crystal & space group & theory & remark & ΔH$_{mix}$ relative to MgZnTe$_2$ (P3m1) and MgCdTe$_2$ (P3m1) [meV atom⁻¹] \\
\hline
CdZn$_2$Mg$_3$Te$_6$ & P31m & DFT (LDA) & doubtful: it includes the strain energy of another functional's geometry & -3.691 \\